Computed values

Crystal  Symmetry  System  Theory  Remark  (0/-) charge transition level above the VBM [eV]  (0/-) charge transition level below the CBM [eV]
monoclinic zirconium oxide  No. 14  (Ca_Zr + Ga_Zr) complex  HSE06  the host may rearrange around Ca_Zr–Ga_Zr(0); the host may rearrange around Ca_Zr–Ga_Zr(-1)  0.73  4.48